Within transition-state theory with Eckart tunneling on ωB97M-V//ωB97X-D3(BJ), the protolytic elimination of CH4 from SiCl(CH3)3 + HCOOH to form SiCl(CH3)2(OCHO) in the gas phase (remark: this method missed its lab check on rates) is found to have a log10(k∞/k_coll) at 100 °C of -26.8, a log10(k∞/k_coll) at 200 °C of -22.4, a log10(k∞/k_coll) at 300 °C of -19.6 and a log10(k∞/k_coll) at 400 °C of -17.5. Within transition-state theory on rev-vdW-DF2//r²SCAN+rVV10, the reaction [C2H5O]* + MoCl5 → Cl* + [C2H5O]MoCl4 at a full inhibitor layer of ethanol (bound by EtOH → C2H5O* + ½ H2; 6.7 per nm²) on clean (110) surface of tungsten (supercell area 1.48 nm², p_gas = 10 Pa) (remark: not checked against measurements; a lower path may exist; each molecule is taken to wait as the bound ion; from a constrained structure, not a true saddle; with estimated vibrations) is found to have a log10 of the reactive uptake coefficient at 400 °C of -7.0. the gas-phase reaction Ti(N(CH3)2)4 + cyclo[CH2SiH2CH2SiH2] → Ti(CH2SiH2CH2SiH2N(CH3)2)(N(CH3)2)3 (second reactant: a molecular model of a carbosilane ring of two Si; surface modeled: a low-k organosilicate) was studied in transition-state theory with Eckart tunneling on ωB97M-V//ωB97X-D3(BJ) (remark: not checked against measurements; another of the model's groups binds in the highest saddle, which may lie too low), where its log10(k∞/k_coll) at 100 °C equals -17.6, its log10(k∞/k_coll) at 200 °C equals -15.5, its log10(k∞/k_coll) at 300 °C equals -14.1 and its log10(k∞/k_coll) at 400 °C equals -13.1. Within transition-state theory on r²SCAN+rVV10, the reaction O-H* + AlMe2(OiPr) → O-AlMe(OiPr)* + CH4 (AlMe2(OiPr) = isopropoxodimethylaluminium) on TiN(111), with a full layer of O in the places of the next N, and H on one O in three (0.93 nm² cell, gas at 10 Pa) (remark: this method missed its lab check on sticking probabilities) is found to have a log10 of the reactive uptake coefficient at 250 °C of 0.0. The reaction O-H* + MoOCl4 → O-MoOCl3* + HCl at a full inhibitor layer of bis(dimethylamino)dimethylsilane (bound by SiMe2(NMe2)2 + H* → SiC4H12N* + C2H7N; 1.8 per nm²) on a-Al2O3 (7.2 OH/nm²) (supercell area 1.11 nm², p_gas = 10 Pa) was studied in transition-state theory on r²SCAN+rVV10 (remark: not checked against measurements; from a constrained structure, not a true saddle; one patch of a glass that a learned potential made; the products lie above the transition state; the slab has a lower form; with estimated vibrations), where its log10 of the reactive uptake coefficient at 400 °C equals -0.1. The reaction MoOCl4 → MoOCl3* + Cl* at a full inhibitor layer of ethanol (bound by EtOH → C2H5O* + ½ H2; 5.9 per nm²) on clean (110) surface of molybdenum (supercell area 1.54 nm², p_gas = 10 Pa) was studied in transition-state theory on optB88-vdW//r²SCAN+rVV10 (remark: not checked against measurements; an upper limit; the inhibitors move aside, over an unknown barrier; with estimated vibrations), where its log10 of the reactive uptake coefficient at 400 °C equals 0.0. Within transition-state theory on r²SCAN+rVV10, the reaction MoO2Cl2 → MoO2Cl* + Cl* at a full inhibitor layer of (dimethylamino)trimethylsilane (bound by SiMe3(NMe2) → SiC5H14N* + ½ H2; 2.0 per nm²), less one molecule per cell, on clean (0001) surface of cobalt (supercell area 1.47 nm², p_gas = 10 Pa) (remark: not checked against measurements; an upper limit; with estimated vibrations) is found to have a log10 of the reactive uptake coefficient at 400 °C of 0.0. the bimolecular gas-phase exchange MoF5 + BH3 → MoHF4 + BH2F was studied in transition-state theory with Eckart tunneling on ωB97M-V//ωB97X-D3(BJ) (remark: not checked against measurements; in ωB97M-V at 300 °C it's limited by collisions, so only an upper bound; overstated, as the saddle lies below the reactants), where its log10(k∞/k_coll) at 100 °C equals 0.0, its log10(k∞/k_coll) at 200 °C equals 0.0, its log10(k∞/k_coll) at 300 °C equals 0.0 and its log10(k∞/k_coll) at 400 °C equals 0.0.